First-principles data

cubic Co₃NiSi₈ (No. 221), external pressure of 4 GPa by PBEsol => density of states within about 0.4 eV of the Fermi level 0.284 states/eV per atom